First-principles data

Within WC, ordered W0.5Mo0.5N (Pmc21) is found to have a DOS near E_F (about ±0.2 eV) of 0.412 states/eV per atom.
B2 AlSc was studied in DFT (PBEsol), where its DOS near E_F (about ±0.2 eV) equals 0.405 states/eV per atom and its average electron speed at the Fermi level equals 4.488 10⁵ m/s.